Calculated properties

a-InGaO (In:Ga = 1:1), O atom (bonded to 3 In and 1 Ga; to 2 In and 1 Ga without the defect; 3.07 Å from the defect) at an O vacancy holding one H (charge +1; as H on metal; the missing O was bonded to 1 In and 2 Ga; nearest metals Ga at 1.8 Å, Ga at 2.2 Å, In at 2.5 Å, Ga at 2.8 Å and In at 3.6 Å) by HSE06 on r²SCAN geometries (remark: such values missed their lab check; a learned potential made the glass) -> quadrupole coupling C_Q of ¹⁷O 3.52 MHz
a-GaZnO (Ga:Zn = 1:1), O atom (bonded to 1 Ga and 2 Zn; 2.81 Å from the defect) at an O vacancy holding one H (charge +1; as H on metal; the missing O was bonded to 3 Ga; nearest metals Ga at 1.7 Å, Ga at 2.0 Å, Ga at 2.7 Å, Zn at 3.2 Å and Zn at 3.2 Å) by r2SCAN (remark: such values missed their lab check; a learned potential made the glass; the sign means little, as η is near 1) -> quadrupole coupling C_Q of ¹⁷O 4.68 MHz, field-gradient asymmetry η 0.97
amorphous In-Ga-Zn-O (In:Ga:Zn = 2:1:1), O atom (bonded to 2 In, 1 Ga and 1 Zn; 3.17 Å from the defect) at an O vacancy holding one H (charge -1; as H on metal; the missing O was bonded to 1 In, 1 Ga and 2 Zn; nearest metals In at 1.8 Å, Zn at 2.0 Å, Zn at 2.3 Å, Ga at 2.7 Å and Ga at 3.5 Å) by HSE06 on r²SCAN geometries (remark: such values missed their lab check; a learned potential made the glass; it may ionize in a larger cell; metals trap two of the electrons, and in HSE06 such forms are almost never as stable as charge +1) -> quadrupole coupling C_Q of ¹⁷O -1.67 MHz
amorphous InGaZnO4, O atom (bonded to 3 In and 1 Zn; 3.48 Å from the defect) at an O vacancy holding one H (charge -1; as H on metal; the missing O was bonded to 3 In and 1 Ga; nearest metals In at 1.6 Å, In at 1.8 Å, In at 2.2 Å, Zn at 3.5 Å and Ga at 3.6 Å) by r2SCAN (remark: such values missed their lab check; a learned potential made the glass; metals trap two of the electrons, and in HSE06 such forms are almost never as stable as charge +1) -> quadrupole coupling C_Q of ¹⁷O 1.89 MHz, field-gradient asymmetry η 0.77
amorphous In-Ga-Zn oxide (In:Ga:Zn = 3:1:2), O atom (bonded to 3 In and 1 Zn at 1.95 to 2.36 Å), defect-free, quenched sample 4 by r²SCAN with semicore states (remark: such values missed their lab check; a learned potential made the glass) -> quadrupole coupling C_Q of ¹⁷O 3.30 MHz
a-InZnO (In:Zn = 1:3), O atom (bonded to 1 In and 3 Zn; 3.98 Å from the defect) at interstitial H (charge -1; as a hydroxyl; nearest metals Zn at 2.6 Å, In at 2.7 Å, In at 2.8 Å, Zn at 2.9 Å and Zn at 2.9 Å) by HSE06 on r²SCAN geometries (remark: such values missed their lab check; a learned potential made the glass; it may ionize in a larger cell; metals trap two of the electrons, and in HSE06 such forms are almost never as stable as charge +1) -> quadrupole coupling C_Q of ¹⁷O -1.99 MHz
amorphous In-Ga-Zn oxide (In:Ga:Zn = 4:2:3), O atom (bonded to 2 In, 1 Ga and 1 Zn at 1.90 to 2.17 Å), defect-free, quenched sample 1 by r2SCAN (remark: such values missed their lab check; a learned potential made the glass) -> quadrupole coupling C_Q of ¹⁷O 1.70 MHz, field-gradient asymmetry η 0.37
amorphous In-Ga-Zn-O (In:Ga:Zn = 3:2:1), O atom (bonded to 4 In at 2.06 to 2.18 Å), non-defective cell, melt-quench realization 1 by r²SCAN with semicore states (remark: such values missed their lab check; a learned potential made the glass) -> quadrupole coupling C_Q of ¹⁷O -2.09 MHz
non-crystalline Ga2O3, O atom (bonded to 3 Ga; 3.86 Å from the defect) at interstitial H (charge -1; as a hydroxyl; nearest metals Ga at 2.4 Å, Ga at 2.7 Å, Ga at 2.8 Å, Ga at 2.9 Å and Ga at 3.1 Å) by HSE06 on r²SCAN geometries (remark: such values missed their lab check; a learned potential made the glass; metals trap two of the electrons, and in HSE06 such forms are almost never as stable as charge +1; the sign means little, as η is near 1) -> quadrupole coupling C_Q of ¹⁷O -4.85 MHz
amorphous In-Ga oxide (In:Ga = 3:1), O atom (bonded to 4 In at 2.15 to 2.31 Å), defect-free, quenched sample 3 by LAK on r²SCAN geometries (remark: such values missed their lab check; a learned potential made the glass) -> quadrupole coupling C_Q of ¹⁷O 2.03 MHz
a-GaZnO (Ga:Zn = 1:2), O atom (bonded to 1 Ga and 3 Zn at 1.87 to 2.11 Å), non-defective cell, melt-quench realization 2 by LAK on r²SCAN geometries (remark: such values missed their lab check; a learned potential made the glass) -> quadrupole coupling C_Q of ¹⁷O -2.17 MHz
amorphous In-Ga-Zn oxide (In:Ga:Zn = 2:1:2), O atom (bonded to 2 In and 2 Zn; 2.85 Å from the defect) at an O vacancy holding two H (charge 0; as two H on metals; the missing O was bonded to 2 In, 1 Ga and 1 Zn; nearest metals Zn at 1.9 Å, In at 2.2 Å, Ga at 2.3 Å, In at 2.6 Å and Zn at 3.1 Å) by r2SCAN (remark: such values missed their lab check; a learned potential made the glass; includes a lasting rearrangement of the glass) -> quadrupole coupling C_Q of ¹⁷O -1.41 MHz, field-gradient asymmetry η 0.75
a-InZnO (In:Zn = 1:5), O atom (of a hydroxyl; neighbours Zn at 2.00 Å (which has 5 O), Zn at 2.00 Å (4 O), Zn at 2.02 Å (4 O); H at 1.022 Å; 1.02 Å from the defect) at interstitial H (charge +1; as a hydroxyl; nearest metals Zn at 2.4 Å, Zn at 2.4 Å, Zn at 2.4 Å, Zn at 2.5 Å and Zn at 2.5 Å) by HSE06 on r²SCAN geometries (remark: such values missed their lab check; a learned potential made the glass) -> quadrupole coupling C_Q of ¹⁷O -3.23 MHz, field-gradient asymmetry η 0.57
amorphous In-Ga-Zn-O (In:Ga:Zn = 5:1:3), O atom (bonded to 1 In, 1 Ga and 1 Zn at 1.84 to 2.18 Å), non-defective cell, melt-quench realization 4 by r2SCAN (remark: such values missed their lab check; a learned potential made the glass) -> quadrupole coupling C_Q of ¹⁷O 5.47 MHz, field-gradient asymmetry η 0.41
amorphous In-Ga-Zn-O (In:Ga:Zn = 3:1:1), O atom (bonded to 2 Ga and 1 Zn; 3.48 Å from the defect) at an O vacancy holding one H (charge +1; as H on metal; the missing O was bonded to 2 In and 2 Zn; nearest metals Zn at 1.8 Å, In at 2.2 Å, Zn at 2.6 Å, In at 3.1 Å and Ga at 3.1 Å) by LAK on r²SCAN geometries (remark: such values missed their lab check; a learned potential made the glass) -> quadrupole coupling C_Q of ¹⁷O 4.48 MHz
amorphous In-Ga-Zn-O (In:Ga:Zn = 1:4:1), O atom (bonded to 3 Ga; 2.63 Å from the defect) at an O vacancy holding one H (charge +1; as H on metal; the missing O was bonded to 3 Ga; nearest metals Ga at 1.8 Å, Ga at 2.0 Å, Ga at 2.1 Å, Ga at 2.8 Å and Ga at 3.4 Å) by r2SCAN (remark: such values missed their lab check; a learned potential made the glass) -> quadrupole coupling C_Q of ¹⁷O 6.72 MHz, field-gradient asymmetry η 0.32
amorphous In-Ga-Zn-O (In:Ga:Zn = 1:1:4), O atom (bonded to 1 In, 1 Ga and 1 Zn; 2.57 Å from the defect) at interstitial H (charge -1; as H on metal; nearest metals Ga at 1.6 Å, In at 2.2 Å, Zn at 2.5 Å, In at 3.4 Å and Ga at 3.5 Å) by LAK on r²SCAN geometries (remark: such values missed their lab check; a learned potential made the glass; usually not the lowest form at this charge; includes a lasting rearrangement of the glass) -> quadrupole coupling C_Q of ¹⁷O 4.92 MHz
amorphous In-Ga-Zn-O (In:Ga:Zn = 10:1:1), O atom (bonded to 3 In and 1 Ga; 3.70 Å from the defect) at interstitial H (charge +1; as a hydroxyl; nearest metals In at 2.5 Å, In at 2.6 Å, In at 2.8 Å, In at 2.9 Å and In at 2.9 Å) by LAK on r²SCAN geometries (remark: such values missed their lab check; a learned potential made the glass; the structure isn't a minimum in HSE06; includes a lasting rearrangement of the glass) -> quadrupole coupling C_Q of ¹⁷O -3.56 MHz
amorphous In-Ga-Zn oxide (In:Ga:Zn = 1:2:1), O atom (bonded to 1 In and 2 Ga; 3.19 Å from the defect) at interstitial H (charge +1; as a hydroxyl; nearest metals Ga at 2.4 Å, Ga at 2.4 Å, Ga at 2.7 Å, Ga at 2.8 Å and Ga at 3.2 Å) by r2SCAN (remark: such values missed their lab check; a learned potential made the glass; includes a lasting rearrangement of the glass) -> quadrupole coupling C_Q of ¹⁷O 5.43 MHz, field-gradient asymmetry η 0.58
amorphous In-Zn oxide (In:Zn = 2:1), O atom (bonded to 3 In at 2.04 to 2.15 Å), defect-free, quenched sample 1 by r²SCAN with semicore states (remark: such values missed their lab check; a learned potential made the glass) -> quadrupole coupling C_Q of ¹⁷O 4.59 MHz
a-InZnO (In:Zn = 1:1), O atom (bonded to 4 In; 3.19 Å from the defect) at interstitial H (charge -1; as a hydroxyl; nearest metals In at 2.6 Å, Zn at 2.6 Å, In at 2.6 Å, Zn at 2.7 Å and In at 2.9 Å) by r2SCAN (remark: such values missed their lab check; a learned potential made the glass; it may ionize in a larger cell; metals trap two of the electrons, and in HSE06 such forms are almost never as stable as charge +1) -> quadrupole coupling C_Q of ¹⁷O -2.63 MHz, field-gradient asymmetry η 0.52
amorphous In-Ga-Zn-O (In:Ga:Zn = 2:2:1), O atom (bonded to 1 In and 2 Ga at 1.84 to 2.12 Å) (the higher in coupling of 2 such), non-defective cell, melt-quench realization 4 by LAK on r²SCAN geometries (remark: such values missed their lab check; a learned potential made the glass) -> quadrupole coupling C_Q of ¹⁷O 5.69 MHz
a-GaZnO (Ga:Zn = 1:5), O atom (bonded to 4 Zn; 3.01 Å from the defect) at an O vacancy holding one H (charge +1; as H on metal; the missing O was bonded to 2 Ga and 1 Zn; nearest metals Ga at 1.7 Å, Zn at 1.8 Å, Ga at 3.0 Å, Zn at 3.5 Å and Zn at 3.5 Å) by LAK on r²SCAN geometries (remark: such values missed their lab check; a learned potential made the glass; includes a lasting rearrangement of the glass) -> quadrupole coupling C_Q of ¹⁷O -1.54 MHz
amorphous In-Ga-Zn-O (In:Ga:Zn = 1:3:2), O atom (bonded to 2 In and 2 Ga; 3.56 Å from the defect) at an O vacancy holding one H (charge +1; as H on metal; the missing O was bonded to 2 In, 1 Ga and 1 Zn; nearest metals In at 2.1 Å, In at 2.2 Å, Ga at 2.2 Å, Zn at 2.6 Å and Zn at 3.6 Å) by LAK on r²SCAN geometries (remark: such values missed their lab check; a learned potential made the glass) -> quadrupole coupling C_Q of ¹⁷O 2.70 MHz
a-InGaO (In:Ga = 1:5), O atom (bonded to 1 In and 3 Ga; 2.55 Å from the defect) at interstitial H (charge -1; as a hydroxyl; nearest metals Ga at 2.3 Å, Ga at 2.4 Å, In at 2.6 Å, Ga at 2.8 Å and Ga at 3.0 Å) by r2SCAN (remark: such values missed their lab check; a learned potential made the glass; metals trap two of the electrons, and in HSE06 such forms are almost never as stable as charge +1) -> quadrupole coupling C_Q of ¹⁷O -2.62 MHz, field-gradient asymmetry η 0.87
amorphous In-Ga-Zn-O (In:Ga:Zn = 1:3:6), O atom (bonded to 1 Ga and 3 Zn; 3.76 Å from the defect) at interstitial H (charge +1; as a hydroxyl; nearest metals Ga at 2.4 Å, In at 2.6 Å, In at 2.6 Å, Zn at 2.7 Å and Zn at 2.9 Å) by r2SCAN (remark: such values missed their lab check; a learned potential made the glass) -> quadrupole coupling C_Q of ¹⁷O -2.25 MHz, field-gradient asymmetry η 0.59
a-InZnO (In:Zn = 1:2), O atom (bonded to 1 In and 3 Zn; 3.93 Å from the defect) at an O vacancy (charge 0; the missing O was bonded to 2 In and 3 Zn; nearest metals Zn at 2.0 Å, In at 2.0 Å, Zn at 2.1 Å, In at 2.2 Å and Zn at 2.5 Å) by r2SCAN (remark: such values missed their lab check; a learned potential made the glass; it may ionize in a larger cell) -> quadrupole coupling C_Q of ¹⁷O 2.16 MHz, field-gradient asymmetry η 0.88
non-crystalline In2O3, O atom (bonded to 3 In; 3.72 Å from the defect) at interstitial H (charge -1; as a hydroxyl; nearest metals In at 2.9 Å, In at 2.9 Å, In at 2.9 Å, In at 3.0 Å and In at 3.0 Å) by HSE06 on r²SCAN geometries (remark: such values missed their lab check; a learned potential made the glass; it may ionize in a larger cell; metals trap two of the electrons, and in HSE06 such forms are almost never as stable as charge +1; includes a lasting rearrangement of the glass) -> quadrupole coupling C_Q of ¹⁷O 6.08 MHz
amorphous In-Ga-Zn oxide (In:Ga:Zn = 1:1:2), O atom (bonded to 2 In and 1 Zn at 1.85 to 2.13 Å), defect-free, quenched sample 2 by r2SCAN (remark: such values missed their lab check; a learned potential made the glass) -> quadrupole coupling C_Q of ¹⁷O 5.89 MHz, field-gradient asymmetry η 0.32